Crystal & Space group & Functional & Remark & Result \\
\hline
Ti$_4$AgS$_8$ & C2/m & DFT-r2SCAN & - & elastic stiffness C44 10.0 GPa; elastic stiffness C55 9.5 GPa; elastic stiffness C66 54.0 GPa; elastic stiffness C15 0.8 GPa; elastic stiffness C25 -1.8 GPa; elastic stiffness C35 -0.7 GPa \\
GaCuRhMg & Pmmm & DFT-r2SCAN & - & ρλ along the worst axis 14.9 ×10⁻¹⁶ Ω m² \\
CuPdBaSb$_2$ & P4/nmm & DFT-r2SCAN & - & atomic volume 24.2 Å³ per atom \\
ZrNi2ZnAl4 & I4/mmm & DFT-r2SCAN & - & distance between the nearest nickel and aluminum atoms 2.39 angstrom; distance between the nearest zirconium and zinc atoms 2.82 angstrom \\
OsPtBaO$_6$ & P312 & DFT-r2SCAN & - & enthalpy of formation -1.46 eV atom⁻¹ \\
InAs$_3$O$_9$ & Cc & r²SCAN + SOC & - & valence-band spin splitting 0.00 meV; CB spin splitting 0.00 meV \\
Ga$_3$Se$_4$ & P$\bar{4}$3m & r²SCAN+rVV10 & - & wavelength at the reflectance minimum 700 nm; R at the reflectance dip 4 % \\
Zr$_2$Te & Pnma & DFT-r2SCAN & metallic, and in good metals electrons carry most of the heat & Pugh ratio (K/G) 2.09; P-wave velocity V$_P$ 4.93 km s⁻¹; transverse speed of sound 2.67 km s⁻¹; Debye-averaged speed of sound 2.98 km s⁻¹; Debye temperature 311 K; minimum lattice thermal conductivity 0.71 W/mK \\
Al$_3$Hf$_2$Sc$_3$ & Immm & DFT-r2SCAN & - & bare conduction-electron plasma energy E$_p$ 3.10 eV; lowest unscreened intraband plasma energy over electric-field directions 1.22 eV; lowest plasmon energy 14.99 eV; solar absorptance α$_s$ (opaque) 43 %; visible light transmittance of a 10 nm film 17 %; width of the energy range where the principal components of Re ε differ in sign 0.00 eV \\
Sc5Mg4Pt4 & I4/m & DFT-r2SCAN & - & distance between the nearest magnesium and platinum atoms 2.67 angstrom; distance between the nearest scandium and platinum atoms 2.70 angstrom \\
Bi$_3$Ga$_2$In$_4$ & P$\bar{1}$ & r²SCAN+rVV10 & - & elastic stiffness C24 7.6 GPa; elastic stiffness C25 -0.3 GPa; elastic stiffness C26 -0.5 GPa; elastic stiffness C34 -3.3 GPa; elastic stiffness C35 -0.9 GPa; elastic stiffness C36 0.4 GPa \\
LaYMg6 & R-3m & DFT-r2SCAN & - & reflectivity at 450 nm 66 %; reflectivity at 550 nm 63 %; reflectivity at 633 nm 56 %; reflectivity at 650 nm 55 % \\
CaGe$_2$S$_4$ & Pnma & DFT-r2SCAN & - & electron effective mass along c 0.47 m_e; electron effective mass along [010] 0.81 m_e; m$_e$*[100] 1.3 m_e \\
CaBi2S4 & R-3m & r²SCAN+rVV10 & - & distance between the nearest bismuth and sulfur atoms 2.72 angstrom; distance between the nearest calcium and sulfur atoms 2.83 angstrom \\
InPbLiBr$_4$ & P2$_1$/m & r²SCAN+rVV10 & - & atomic volume 30.1 Å³ per atom \\
Rb$_3$YB$_2$O$_6$ & P$\bar{3}$m1 & r²SCAN shifted to the HSE06 gap & - & long-wavelength refractive index 1.65; optical dielectric constant 2.71; index of refraction n for 589 nm light 1.66; long-wavelength refractive-index anisotropy 0.042; Δn at 589 nm 0.044; Abbe number V$_d$ 57 \\